First-principles data

DFT-LDA run on orthorhombic AuHg3SO (Pmm2) (remark: doubtful) finished: average DOS within approximately ±0.4 eV of the Fermi level = 0.374 states/eV per atom